Calculated properties

HfAg3S4 in P-43m, neutral Hf vacancy, 32 atoms per supercell / vdW-DF2 / DOS within ~0.4 eV of EF 0.731 states/eV per atom
Nb5Ru6Pd(001) surface in Immm, 12.7 Å thick film / r2SCAN / DOS within ~0.2 eV of EF 0.714 states/eV per atom
Sc6RuP2 in P-62m / PBEsol / B0 96 GPa
Cr2Pt6B in Fm-3m / PBEsol / total magnetic moment per atom 0.8 μB per atom
SrPdTe(11-20) surface in P-6m2, 4.6 Å thick film / PBEsol / ionization potential 3.9 eV
Ba2LaNbO6 in C2/m / RS-DDH / computed width of the largest electronic gap close to EF 5.146 eV / computed ε(lowest unoccupied) − ε(highest occupied) 5.146 eV
Mg2AsN3 in Cmc2_1, Se incorporated on the N sublattice (next to 1 As), substituted fraction x = 1/24 / HSE06 / lattice parameter along the a axis 10.02 Å / lattice parameter b 5.759 Å / unit-cell parameter c 5.152 Å / average distance from the dopant atom to the nearest neighboring atom 2.339 Å / per-atom volume change ΔV/V0 3.948 %
Sc6IrSb2 in P31m, neutral Sb-on-Sc antisite (11-fold site), 27 atoms per supercell / rev-vdW-DF2 / DOS within ~0.4 eV of EF 0.945 states/eV per atom
FePt6Cu in P4/mmm, Co incorporated on the Fe sublattice, substituted fraction x = 1/4 / PBEsol / substitutional energy 0.6 eV
V6Mo5In in Immm / PBEsol / isotropic aggregate VS 2.905 km/s / θD from elastic constants 399.8 K
MgGa2Te4 in I-42m / HSE06 / computed lowest direct bandgap 1.360 eV
Hf2PtAu(100) surface in P2_1/m, 10.2 Å thick film / r2SCAN+SOC (remark: doubtful) / DOS within ~0.2 eV of EF 0.549 states/eV per atom
Ba2PtAl(11-20) surface in R3m, 8.9 Å thick film / r2SCAN / surface energy σ 0.5 J/m^2
Pd5Al3 in P6_3/mcm, neutral interstitial Al, 32 atoms per supercell / PBEsol (remark: doubtful: the average over energy may be far from the value at the Fermi level itself, and can even change the other way) / DOS within ~0.4 eV of EF 0.293 states/eV per atom
Co3Si(100) surface in Pmmn, 7.9 Å thick film / HSE06 / electron work function 4.4 eV
Mg5In2Ga in I4/mmm, (100) surface, 4.5 Å film / PBEsol / electron work function 3.8 eV